DFT-HSE06 predicts that interstitial vanadium (V, which isn't a vacancy) in diamond cubic Si (Fd-3m) (charge 0, spin 5/2, about Td symmetry, nucleus: Si with 4 Si at 2.35 to 2.40 Å and 1 V at 2.72 Å, 2.72 Å from the atom with the most spin, mean of 6 alike) (remark: the ground state is unsure) has a net unpaired spin inside the atomic Voronoi polyhedron of 0.087 electrons, a s-orbital spin population in the atom's PAW sphere of -0.004 electrons, a p-projected spin magnetization within the atom's PAW sphere of 0.009 electrons and a d-projected spin magnetization within the atom's PAW sphere of 0.008 electrons. r²SCAN on HSE06 geometries predicts that a carbon vacancy next to a silicon vacancy in 3C-carborundum (F-43m) (3C polytype, charge +1, spin 3/2, about C3v symmetry, nucleus: Si with 4 C at 1.88 to 1.89 Å, 4.61 Å from the atom with the most spin, mean of 3 alike) (remark: a state with opposed spins is lower; not HSE06's ground state) has a net unpaired spin inside the atomic Voronoi polyhedron of 0.007 electrons.